amorphous In-Ga mixed oxide with a molar In-to-Ga ratio of 1:5, Ga atom (bonded to 4 O; 2.81 Å from the defect) at interstitial H (charge -1; as H on metal; nearest metals In at 1.8 Å, In at 2.0 Å, Ga at 2.8 Å, Ga at 2.8 Å and In at 3.2 Å) by LAK on r²SCAN geometries (remark: such values missed their lab check; a learned potential made the glass; usually not the lowest form at this charge; includes a lasting rearrangement of the glass) -> C_Q(⁷¹Ga) -18.2 MHz
amorphous Ga-Zn mixed oxide with a molar Ga-to-Zn ratio of 2:1, Ga atom (bonded to 4 O at 1.81 to 1.90 Å) (the lower in coupling of 2 such), pristine, quenched model 8 by r²SCAN (remark: such values missed their lab check; a learned potential made the glass) -> C_Q(⁷¹Ga) -9.1 MHz, η_Q 0.77
amorphous Ga-Zn mixed oxide with a molar Ga-to-Zn ratio of 5:1, Ga atom (bonded to 4 O; 3.81 Å from the defect) at an O vacancy with two H 2.7 and 4.2 Å away (charge +2; as one H on metal and a hydroxyl; the missing O was bonded to 3 Ga; the metals nearest to the vacant site are Ga at 2.0 Å, Ga at 2.1 Å, Ga at 2.4 Å, Ga at 2.8 Å and Ga at 3.4 Å) by r²SCAN (remark: such values missed their lab check; a learned potential made the glass) -> C_Q(⁷¹Ga) 6.3 MHz, η_Q 0.88
a-InGaZnO (In:Ga:Zn = 1:3:2), Ga atom (bonded to 6 O; to 5 O without the defect; 3.99 Å from the defect) at an O vacancy (charge 0; the missing O was bonded to 1 In and 2 Zn; nearest metals Zn at 1.8 Å, In at 1.8 Å, Zn at 1.8 Å, In at 3.4 Å and In at 3.4 Å) by r²SCAN (remark: such values missed their lab check; a learned potential made the glass) -> C_Q(⁷¹Ga) -21.1 MHz, η_Q 0.52
a-InGaZnO (In:Ga:Zn = 2:3:1), Ga atom (neighbours O at 1.82, 1.91 and 1.92 Å; H at 1.61 Å; nearest metal Ga at 2.87 Å; 1.62 Å from the defect) at an O vacancy holding one H (charge +1; as H on metal; the missing O was bonded to 2 Ga and 1 Zn; nearest metals Ga at 1.7 Å, Ga at 1.7 Å, Zn at 2.6 Å, Ga at 3.5 Å and Zn at 3.5 Å) by HSE06 on r²SCAN geometries (remark: such values missed their lab check; a learned potential made the glass; includes a lasting rearrangement of the glass) -> C_Q(⁷¹Ga) -16.8 MHz, η_Q 0.83
amorphous In-Ga-Zn oxide (In:Ga:Zn = 1:4:1), Ga atom (bonded to 4 O; 3.56 Å from the defect) at an O vacancy holding one H (charge -1; as H on metal; the missing O was bonded to 3 Ga and 1 Zn; nearest metals Ga at 1.5 Å, Ga at 1.8 Å, Zn at 2.2 Å, Ga at 2.4 Å and Zn at 3.4 Å) by HSE06 on r²SCAN geometries (remark: such values missed their lab check; a learned potential made the glass; it may ionize in a larger cell; metals trap two of the electrons, and in HSE06 such forms are almost never as stable as charge +1) -> C_Q(⁷¹Ga) -10.5 MHz
a-Ga2O3, Ga atom (bonded to 4 O; to 5 O without the defect; 2.28 Å from the defect) at an O vacancy holding two H (charge +2; as one H on metal and a hydroxyl; the missing O was bonded to 3 Ga; nearest metals Ga at 1.8 Å, Ga at 1.9 Å, Ga at 2.3 Å, Ga at 3.0 Å and Ga at 3.7 Å) by LAK on r²SCAN geometries (remark: such values missed their lab check; a learned potential made the glass) -> C_Q(⁷¹Ga) 10.0 MHz
amorphous Ga-Zn mixed oxide with a molar Ga-to-Zn ratio of 1:1, Ga atom (neighbours O at 1.82, 1.87, 1.88, 2.08 and 2.28 Å; nearest metal Zn at 2.90 Å; 2.42 Å from the defect) at interstitial H (charge +1; as a hydroxyl; nearest metals Zn at 2.4 Å, Ga at 2.4 Å, Zn at 2.4 Å, Ga at 2.6 Å and Zn at 3.0 Å) by LAK on r²SCAN geometries (remark: such values missed their lab check; a learned potential made the glass) -> C_Q(⁷¹Ga) 26.2 MHz, η_Q 0.29
a-InGaZnO (In:Ga:Zn = 3:2:1), Ga atom (bonded to 5 O; 2.49 Å from the defect) at interstitial H (charge -1; as a hydroxyl; nearest metals Ga at 2.5 Å, In at 2.7 Å, In at 2.9 Å, In at 2.9 Å and In at 3.0 Å) by r²SCAN (remark: such values missed their lab check; a learned potential made the glass; it may ionize in a larger cell; metals trap two of the electrons, and in HSE06 such forms are almost never as stable as charge +1; includes a lasting rearrangement of the glass) -> C_Q(⁷¹Ga) -12.9 MHz, η_Q 0.27
amorphous In-Ga mixed oxide with a molar In-to-Ga ratio of 1:2, Ga atom (bonded to 4 O; to 5 O without the defect; 2.37 Å from the defect) at an O vacancy holding two H (charge 0; as two H on metals; the missing O was bonded to 3 Ga; nearest metals Ga at 1.9 Å, Ga at 2.3 Å, Ga at 2.4 Å, Ga at 2.9 Å and Ga at 3.0 Å) by LAK on r²SCAN geometries (remark: such values missed their lab check; a learned potential made the glass) -> C_Q(⁷¹Ga) 30.3 MHz
a-InGaZnO (In:Ga:Zn = 2:1:3), Ga atom (bonded to 4 O at 1.83 to 1.89 Å), pristine, quenched model 6 by r²SCAN (remark: such values missed their lab check; a learned potential made the glass) -> C_Q(⁷¹Ga) 15.8 MHz, η_Q 0.60